First-principles data

| crystal | system | method | remark | ¹¹⁵In quadrupolar coupling constant C_Q [MHz] | quadrupolar asymmetry |
|---|---|---|---|---|---|
| non-crystalline In–Ga–Zn oxide with [In]:[Ga]:[Zn] = 1:2:1 | In atom (bonded to 5 O and 1 H; to 6 O without the defect; 1.85 Å from the defect) at an O vacancy with one H 2.3 Å away (charge -1; as H on metal; the missing O was bonded to 1 In, 2 Ga and 1 Zn; the metals nearest to the vacant site are Ga at 1.6 Å, In at 1.7 Å, Ga at 2.5 Å, Zn at 2.6 Å and In at 3.7 Å) | r2SCAN | such values missed their lab check, which had only other elements; a learned potential made the glass; metals trap two of the electrons, and in HSE06 such forms are almost never as stable as charge +1 | 285 | 0.74 |